First-principles data

formula & symmetry & method & result \\
\hline
Pa-Pd-Tl compound PaPd₆Tl & P4/mmm & r2SCAN meta-GGA & Pa 6d orbital occupancy per atom 3.1; occupied Pa 6d band center relative to the Fermi level -3.99 eV; Pa 5f orbital occupancy per atom 1.6; occupied Pa 5f band center relative to the Fermi level -2.79 eV; Pd 4d orbital occupancy per atom 9.2; occupied Pd 4d band center relative to the Fermi level -3.43 eV \\
Rh$_{2}$Sc$_{6}$Zn & Immm & r2SCAN meta-GGA & Sc 3d orbital occupancy per atom 1.8; occupied Sc 3d band center relative to the Fermi level -1.53 eV; Rh 4d orbital occupancy per atom 8.5; occupied Rh 4d band center relative to the Fermi level -3.00 eV; Zn 3d orbital occupancy per atom 9.9; occupied Zn 3d band center relative to the Fermi level -6.96 eV \\
Y2MnHfO6 & P21/c & r2SCAN+U & O 2p orbital occupancy per atom 5.0; VBM-referenced center of mass of the occupied O 2p partial DOS -3.60 eV \\
La2MgZn4In3 & P-4m2 & r2SCAN meta-GGA & La 5d orbital occupancy per atom 2.4; occupied La 5d band center relative to the Fermi level -1.79 eV; La 4f orbital occupancy per atom 0.1; occupied La 4f band center relative to the Fermi level -1.29 eV; Zn 3d orbital occupancy per atom 10; occupied Zn 3d band center relative to the Fermi level -7.44 eV \\
AuBaGaPdSn & P4/nmm & r2SCAN meta-GGA & Sn 5p orbital occupancy per atom 2.9; occupied Sn 5p band center relative to the Fermi level -2.91 eV \\
IrNiRuV & Pmmm & r2SCAN meta-GGA & V 3d orbital occupancy per atom 3.8; occupied V 3d band center relative to the Fermi level -2.71 eV; Ni 3d orbital occupancy per atom 8.7; occupied Ni 3d band center relative to the Fermi level -2.41 eV; Ru 4d orbital occupancy per atom 7.3; occupied Ru 4d band center relative to the Fermi level -3.14 eV \\
La$_{3}$Na$_{3}$Te$_{8}$Zr & R$\bar{3}$m & r2SCAN+rVV10 & La 5d orbital occupancy per atom 1.8; La 4f orbital occupancy per atom 0.2; VBM-referenced center of mass of the occupied La 4f partial DOS -0.88 eV; Zr 4d orbital occupancy per atom 2.6; Te 5s orbital occupancy per atom 1.8; VBM-referenced center of mass of the occupied Te 5s partial DOS -9.96 eV \\
Pt$_{2}$SnU$_{2}$ & P4$_{2}$/mnm & r2SCAN meta-GGA & U 6d orbital occupancy per atom 2.7; occupied U 6d band center relative to the Fermi level -3.28 eV; U 5f orbital occupancy per atom 3.0; occupied U 5f band center relative to the Fermi level -0.81 eV; Pt 5d orbital occupancy per atom 8.7; occupied Pt 5d band center relative to the Fermi level -4.00 eV \\
Br$_{6}$CuNpTl & P$\bar{3}$1c & r2SCAN+U+rVV10 & Np 5f orbital occupancy per atom 3.9; VBM-referenced center of mass of the occupied Np 5f partial DOS -1.42 eV; Br 4p orbital occupancy per atom 5.3; VBM-referenced center of mass of the occupied Br 4p partial DOS -2.70 eV \\
AuBiPd$_{4}$ & C2/m & r2SCAN meta-GGA & Bi 6p orbital occupancy per atom 3.0; occupied Bi 6p band center relative to the Fermi level -4.48 eV \\
Mg$_{6}$Pd$_{2}$Pt & P$\bar{3}$m1 & r2SCAN meta-GGA & Pd 4d orbital occupancy per atom 9.7; occupied Pd 4d band center relative to the Fermi level -3.17 eV; Pt 5d orbital occupancy per atom 9.5; occupied Pt 5d band center relative to the Fermi level -3.29 eV \\
BaCaHgP2 & Cmc21 & r2SCAN+rVV10 & Ba 5p orbital occupancy per atom 6.0; VBM-referenced center of mass of the occupied Ba 5p partial DOS -13.42 eV; Hg 5d orbital occupancy per atom 9.9; VBM-referenced center of mass of the occupied Hg 5d partial DOS -7.40 eV; P 3p orbital occupancy per atom 4.7; VBM-referenced center of mass of the occupied P 3p partial DOS -1.94 eV \\